crystal; symmetry; case; method; result
Mg6IrAg3; P21/m; 193Ir Mössbauer spectrum; DFT-r2SCAN; "QS(Ir) -0.41 mm/s; EFG Vzz (Ir) -2.34 ×10²¹ V/m²; EFG asymmetry parameter η at the Ir site 0.92"
K2Au(IO3)5; Cmc2_1, orthorhombic; 197Au Mössbauer spectrum; DFT-r2SCAN; "QS(Au) 1.66 mm/s; EFG Vzz (Au) 15.6 ×10²¹ V/m²; EFG asymmetry parameter η at the Au site 0.12"
Sc4AuSiC2; P-6m2; 197Au Mössbauer spectrum; DFT-r2SCAN; "QS(Au) 2.84 mm/s; EFG Vzz (Au) 26.8 ×10²¹ V/m²; EFG asymmetry parameter η at the Au site 0.00"
CsAuTe; Pmma, orthorhombic; 197Au Mössbauer spectrum; r²SCAN+rVV10; "QS(Au) -4.81 mm/s; EFG Vzz (Au) -44.7 ×10²¹ V/m²; EFG asymmetry parameter η at the Au site 0.31"